| Compound | Symmetry | Case | Functional | Remark | CBM effective mass [mₑ] |
|---|---|---|---|---|---|
| Ba2AsTaO6 | Fm-3m, cubic | - | v2-sregTM | - | 0.69 |
| C4H5IN2O | P-1, triclinic | -4.5% biaxial strain in the (010) plane, other dimensions held | rVV10 | doubtful | 1.27 |
| Lu2YAlO6 | R-3, rhombohedral | on the lattice of La2YAlO6 | DFT-r2SCAN | - | 0.48 |
| InGaMgO4 | R3m, rhombohedral | - | DFT-r2SCAN | - | 0.27 |
| LiNCO | R-3, rhombohedral | - | DFT-r2SCAN | - | 3.22 |
| SnS2 | Fd-3m | at 2 GPa | DFT (LDA) | - | 0.39 |
| Sr2MnO3 | C2/c, monoclinic | - | DFT-PBEsol | not the ground state; doubtful: the gap is so narrow that the bands may be inverted | 0.91 |
| YScInN3 | Imm2, orthorhombic | - | r²SCAN+rVV10 | - | 0.41 |